Simulation summary

## O on C's site near the interface of nitrided SiO2 on the polar faces of 4H-SiC, interface 1 of nitrided SiO<sub>2</sub> on Si-face 4H-SiC (0001), 0.9 Å into the 4H-SiC
DFT (r2SCAN) results
remark: one site in one model; shallow levels aren't counted
favoured charge state with the Fermi energy at the 4H-SiC VBM: 2 e
stable charge state at the CBM of 4H-SiC: 0.00 e